Computed values

t-ZrO2 (001) slab in vacuum (P42/nmc, 6 cation layers), top and bottom surfaces each with 1 O swapped for as many NH per 26 Å², Miller indices of the 3.6 × 3.6 × 5.2 Å cell by r2SCAN+rVV10 (remark: not checked against measurements; sensitive to the arrangement of H) -> vacuum-level difference ΔE_vac between the two sides (absolute value) 0.00 eV, Δ(E_vac − E_VBM) relative to the bare film (bulk VBM, mean of the two faces) -0.99 eV
As dangling bond (backed by one Al, one Ga and one In) near the interface of Al2O3 on As-terminated In0.5Ga0.5As(001), depth 1.1 Å in the In0.5Ga0.5As, upper As-terminated (001) face against Al2O3, interface 1 by TASK (remark: one site in one model; the same calculation in HSE06 failed its lab check on Si and SiC) -> U_eff (q = 0) -0.02 eV